HSE run on monoclinic ZrO2 (P21/c), Co atom occupying a Zr lattice site (Co_Zr), charge -2, spin 3/2, about C1 symmetry, nucleus: O with 2 Zr at 1.99 to 2.01 Å and 1 Co at 2.16 Å, 2.16 Å from the atom with the most spin finished: ¹⁷O A-tensor eigenvalue of smallest magnitude = -7.17 MHz, ¹⁷O HFC principal value Aii (second largest in magnitude) = -7.92 MHz, oxygen-17 hyperfine interaction tensor eigenvalue farthest from zero = -15.3 MHz, core-polarization contribution to the ¹⁷O isotropic hyperfine coupling constant = 1.64 MHz
r2SCAN+rVV10 run on clean AlN(11-20) surface, neutral Sn atom on Al's site, cell area 1.07 nm² (remark: the reference has a trapped carrier, so it depends on that one's depth; charges from the smooth valence density) finished: Bader charge of the Sn atom (in the top atomic layer) = 1.49 e, Bader charge of the Sn atom (in the second atomic layer) = 1.95 e, Bader charge of the Sn atom (in the third atomic layer) = 1.96 e, Bader charge of the Sn atom (in the fourth atomic layer) = 1.98 e, Bader charge of the Sn atom (in the fifth atomic layer) = 1.97 e
HSE06 at r2SCAN's lattice run on hexagonal La2O3 (P-3m1), N atom occupying an O lattice site next to a N atom occupying an O lattice site (N_O–N_O), charge +2, at a 6-fold site of O and a 4-fold site of O, Cs symmetry finished: bond length r(N–N) in the defect center = 1.253 Å
r2SCAN+rVV10 run on O2 adsorbed on graphite(0001), coverage 0.77 per nm², intact finished: smallest interatomic distance between non-bonded adsorbate O and surface C atoms = 3.18 Å, maximum change in O–O bond length upon adsorption = 0.003 Å
collision-limit rate theory on CCSD(T)//ωB97X-D3(BJ) run on ligand redistribution HfH3I(g) + AlH3(g) → HfH4(g) + AlH2I(g) (remark: not checked against measurements; no saddle was found, and the real rate may be far lower; the pair may be trapped as a complex) finished: log10 k∞ at 100 °C (upper limit, k∞ in cm³ molecule⁻¹ s⁻¹) = -17.8, log10 k∞ at 200 °C (upper limit, k∞ in cm³ molecule⁻¹ s⁻¹) = -16.0, log10 k∞ at 300 °C (upper limit, k∞ in cm³ molecule⁻¹ s⁻¹) = -14.9, log10 k∞ at 400 °C (upper limit, k∞ in cm³ molecule⁻¹ s⁻¹) = -14.1
GGA-PBEsol run on polar orthorhombic (Pca21) Hf0.5Zr0.5O2 with Al on 3.12% of the cation sites and P on 3.12% of the cation sites, cell relaxed to zero stress, single Hf15Zr15AlPO64 SQS, all units switched together via the tetragonal structure (remark: the same calculation in r2SCAN+rVV10 missed its lab check; the tetragonal structure is distorted; real films switch at far lower fields) finished: forward intrinsic coercive field (maximum-slope estimate from the switching path) = 35.4 MV/cm, intrinsic coercive field from max. dE/dP along the path, backward switching = 13.7 MV/cm
rev-vdW-DF2 run on TaCl5 + bare TiN(111) (Ti-terminated) system, molecular adsorption, coverage 1.08 nm⁻² (remark: at best metastable, as a reacted form is lower in r2SCAN+rVV10) finished: shortest Ta(adsorbate)-Ti(surface) bond length = 2.65 Å
a mean-field microkinetic model on optB88-vdW//rev-vdW-DF2 (worse than guessing on published processes) run on thermal MoO2Br2–SiH4–H2 ABC ALD cycle for MoSi2 on the Mo/Si-terminated (110) face of tetragonal MoSi2, doses: 10 Pa for 2 s then 100 Pa for 10 s then 100 Pa for 10 s, with 5 s purges (remark: this model missed its lab check; some by-products' volatility is assumed; no growth of MoSi2, with solid SiO2 favoured; that may be false, as this functional puts deposition too far uphill; not yet steady) finished: net GPC (Mo, 200 °C) = 0.014 atoms/nm², net GPC (Si, 200 °C) = 0.028 atoms/nm²
r²SCAN run on wurtzite GaN (P63mc), Li on Ga's site next to Si on Ga's site, charge 0, Cs symmetry, local vibrational mode: the 2nd highest of 11, mostly of atoms other than the defect's Si and Li (remark: may lie within the host's longitudinal optical band) finished: ²⁸Si→³⁰Si isotope shift of the harmonic frequency for the defect's Si atom = -1.9 cm-1
BEEF-vdW on rev-vdW-DF2 geometries run on bare Pt(111), ordered monolayer of the carboxylic acid C9H18O2 (R-COOH → RCOO* + ½ H2, R = octyl), 3.75 molecules per nm², 1 per cell (remark: not checked against measurements) finished: average reaction energy per adsorbate (uncoated surface and gas as reference, negative = favourable) = -0.38 eV, work function of the unfunctionalized surface = 5.92 eV
r²SCAN run on amorphous In-Ga-Zn-O (In:Ga:Zn = 2:1:3), In atom (bonded to 4 O and 1 H; to 5 O without the defect; 1.88 Å from the defect) at interstitial H (charge -1; as H on metal; nearest metals Zn at 1.7 Å, In at 1.9 Å, Zn at 2.9 Å, Zn at 3.4 Å and Ga at 3.5 Å) (remark: such values missed their lab check, which had only other elements; a learned potential made the glass; usually not the lowest form at this charge; includes a lasting rearrangement of the glass) finished: ¹¹⁵In nuclear quadrupole coupling constant (C_Q) = 223 MHz, quadrupole asymmetry parameter η = 0.32
r2SCAN+rVV10 with HSE06 band edges run on ordered AlSb0.75As0.25 (P-43m), F interstitial (F_i), alloy with an ordered atomic arrangement (remark: a lower state may be missing) finished: maximum stable charge state, q_max = 1 e, lowest stable charge state q = -1 e
PBEsol on HSE06 geometries run on wurtzite AlN, Mg atom occupying an Al lattice site next to a Zn atom occupying an Al lattice site (Mg_Al–Zn_Al), charge -1, spin 1/2, about Cs symmetry, nucleus: Al with 4 N at 1.86 to 1.90 Å, 1.86 Å from the atom with the most spin, mean of 2 alike finished: quadrupole coupling constant CQ(²⁷Al) = 3.32 MHz, Voronoi spin population of the atom = 0.001 electrons
r²SCAN run on AuAl2 (Fm-3m), free-standing 0.96 nm diameter [100] nanowire, 24 atoms per repeat, as Al16Au8 finished: density of states at the Fermi level = 0.314 states/(eV atom)
r²SCAN run on indium gallium oxide (amorphous, 1 In per 1 Ga), O atom (bonded to 2 In and 1 Ga; 3.16 Å from the defect) at an O vacancy (charge +2; the missing O was bonded to 4 In; nearest metals In at 2.1 Å, In at 2.2 Å, In at 2.2 Å, In at 2.2 Å and Ga at 3.4 Å) (remark: not checked against measurements; a learned potential made the glass; without the cell's charged background, about 0.2 eV higher per unit of positive charge; with the core hole its sign may differ) finished: initial-state oxygen 1s core-electron binding energy minus its mean value in the film without defects = 0.09 eV, initial-state chemical shift of the O 1s XPS binding energy from the same atom's defect-free value = 0.21 eV
rev-vdW-DF2 run on adsorbate cyclo[CH2CH2CH2CH2CH2CH] on a RuAl(110) slab with Al and Ru both in the terminating layer (remark: this method missed its lab check) finished: formation energy ΔEf with respect to gaseous CH4 and H2 = 3.82 eV
HSE run on alpha-Al2O3 (R-3c), F on O's site next to Ga on Al's site, in its lowest form at each charge (remark: not checked against measurements) finished: minimum principal component of the elastic dipole tensor, charge state -1, Fermi level at the valence band maximum (positive for expansion) = 12.8 eV, P2 (principal elastic dipole components ordered P1 ≤ P2 ≤ P3, positive = expansive), q = -1, EF = E_VBM = 27.5 eV, highest principal component of the elastic dipole tensor, P_max (charge state -1, Fermi level at the valence band maximum, positive for expansion of the host) = 30.0 eV
PBEsol ΔSCF on r2SCAN+rVV10 geometries run on amorphous SiO2 bearing 2.1 trimethylsiloxy (OSiMe3) groups and 2.1 OH per nm², Cl atom (bonded to Hf; Cl-Hf 2.40 Å; one of 2 alike) of intact adsorbed HfCl4, surface coverage 0.69 nm⁻² (remark: not checked against measurements; one small patch, and a learned potential made the glass; the surface is metastable, as it has a lower form) finished: Cl 2p3/2 core-level shift (CLS) from the line of Cl bound to Hf in gas-phase HfCl4 = -3.00 eV
r2SCAN ΔSCF on r2SCAN+rVV10 geometries run on clean Ge(100)-p(2×2) with buckled dimers, Hf atom (in C6H18HfN3; bonded to 2 N and 2 H, and to 2 Ge of the surface) of the adsorbed product of the step Hf(NMe2)3* → Hf(NMe2)2* + NMe2* (earlier: Hf(NMe2)4 dissociates at its bond to NMe2), surface coverage 0.78 nm⁻² (remark: not checked against measurements; the product may have lower forms; less sure for a transition metal in a compound) finished: Hf 4f7/2 initial-state shift vs. Hf bonded to 4 N in gas-phase Hf(NMe2)4 = 3.06 eV
r2SCAN+rVV10 run on wurtzite-phase Zn0.67Mg0.33O (0001) layer between two grounded B-terminated ZrB2 (0001) contacts, 8 cation monolayers, alloy ordered with zigzag chains of the minor cation, misfit taken up by straining the AlB2-type ZrB2, atomically abrupt interfaces, no domain walls (remark: not checked against measurements) finished: minor principal strain imposed on the electrode to fit the film (positive in tension) = 2.3 %, higher principal misfit strain in the electrode fitted to the film (+ tensile, − compressive) = 2.3 %
r²SCAN run on amorphous SiO2 between Ru(0001) electrodes with 1.1 more O per nm², added N atom (bonded to 2 Si at 1.65 Å with an angle of 135°; 4.4 Å into the amorphous SiO2 from the electrode's outer plane) at N on O's site (4.4 Å into the amorphous SiO2 from the electrode's outer plane) in a stack (remark: one small model of the interface) finished: N Bader charge (ground state) = -2.14 e, electron gain Δn at the core-hole site (bands within ~1 eV of EF) = -1.13
r²SCAN run on gallium zinc oxide (amorphous, 5 Ga per 1 Zn), Ga atom (bonded to 4 O; 1.65 Å from the defect) at an O vacancy (charge +2; the missing O was bonded to 2 Ga and 1 Zn; nearest metals Ga at 1.6 Å, Ga at 2.4 Å, Zn at 2.8 Å, Ga at 3.4 Å and Ga at 3.6 Å) (remark: such values missed their lab check; a learned potential made the glass) finished: nuclear quadrupole coupling constant C_Q of ⁷¹Ga = -10.2 MHz, quadrupole asymmetry parameter η = 0.35
GGA-PBEsol run on non-polar orthorhombic (Pbcn) HfO2 with uncompensated vacancies on 1.56% of the O sites, clamped to the polar phase's (001) plane at 0% biaxial strain, in its own lowest orientation, Hf32O63 cell (remark: not checked against measurements) finished: total energy relative to the ferroelectric orthorhombic (Pca2_1) film = 95.0 meV per formula unit
HSE run on anatase (TiO2), Mg atom occupying a Ti lattice site (Mg_Ti), M_tot = 1 μ_B at q = -1, M_tot = 0 μ_B at q = -2 (remark: one charge is never the lowest (negative U); such energies were too low in their lab check) finished: classical (Franck-Condon) emission energy for radiative electron capture at charge -1 = 1.13 eV
PBEsol on HSE06 geometries run on 4H-SiC (P63mc), vanadium atom occupying a Si lattice site next to the H interstitial, 4H polytype, charge -1, spin 1/2, on the hexagonal site of Si, about Cs symmetry, nucleus: Si with 4 C at 1.85 to 1.89 Å, 3.09 Å from the atom with the most spin, mean of 2 alike (remark: a mean over unlike nuclei or directions) finished: Voronoi spin population of the atom = 0.006 electrons
r²SCAN run on Σ3 (111)[1-10] symmetric tilt grain boundary in fluorite CoSi2, uniaxial tensile strain along the GB normal, no Poisson contraction, 0 K, 30-site bicrystal, narrowest width 3.8 Å, GB separation 15 Å, cutoff energy 450 eV (remark: not checked against measurements; a lower structure of the boundary may exist; the cell has a further fault beside this boundary; usually a few % past an instability) finished: maximum normal stress in a first-principles tensile test = 28.7 GPa
RPBE//rev-vdW-DF2 run on CH3CH(CH2)CH3 ligand loss, Al(CH3CH(CH2)CH3)2(C5H5)(ads) → Al(CH3CH(CH2)CH3)(C5H5)(ads) + CH3CH(CH2)CH3(ads), on the Al-terminated Ni2Al3(10-11) surface (remark: this method puts whole depositions too far uphill; an adsorbate's ring lies on the surface, and has nearly left its metal) finished: ΔrE for separately adsorbed species = -0.44 eV
ωB97M-V/SMD//B3LYP-D4 run on second transition state in the aqueous cleavage of the Si-Si bond of SiH(OH)-SiH2 in the ring SiH(OH)(SiH2)5 (a cluster model of amorphous silicon) by OH⁻, 3 further explicit waters, etchant at 1 mol/L, associative path; at this point: Si-Si breaks finished: Si-Si Wiberg bond order (bond to the leaving group) = 0.32, IAO partial charge of the central Si = 1.12 e, partial charge on the leaving silicon from intrinsic atomic orbital analysis = -0.24 e
r²SCAN run on indium zinc oxide (amorphous, 5 In per 1 Zn), O atom (bonded to 4 In; 3.45 Å from the defect) at an O vacancy (charge +2; the missing O was bonded to 4 In; nearest metals In at 2.1 Å, In at 2.4 Å, In at 2.6 Å, In at 3.1 Å and In at 3.1 Å) (remark: such values missed their lab check; a learned potential made the glass) finished: ¹⁷O C_Q = -2.97 MHz, quadrupole asymmetry parameter η = 0.72
LAK on r2SCAN geometries run on amorphous In-Zn oxide (In:Zn = 1:5), O atom (bonded to 1 In and 3 Zn; 1.71 Å from the defect) at interstitial H (charge +1; as a hydroxyl; nearest metals Zn at 2.4 Å, Zn at 2.4 Å, Zn at 2.5 Å, In at 2.7 Å and Zn at 2.7 Å) (remark: such values missed their lab check; a learned potential made the glass) finished: ¹⁷O C_Q = -2.56 MHz
HSE06 on r2SCAN+rVV10 geometries run on free-standing HfO2 slab (parent phase: polar orthorhombic Pca21, orientation: (001), cation layers: 6), bulk P ∥ c, 2 HF/face taken up in a 26 Å² cell, P+ and P− faces as cut (remark: not checked against measurements; the film left that phase as it relaxed, and what it became depends on the search; sensitive to the arrangement of H) finished: vacuum-level shift on going from the negatively to the positively polarised face = 0.00 eV
rev-vdW-DF2//r2SCAN+rVV10 run on Cl-adsorbed Ta(110) (θ = 13.0 Cl/nm², initially adsorbate-free surface), removal of one surface atom as Ta(g), 0.92 nm² supercell (remark: not checked against measurements; an upper bound) finished: energy cost of removal at the easiest site found, with any ligands abstracted from the surface = 10.11 eV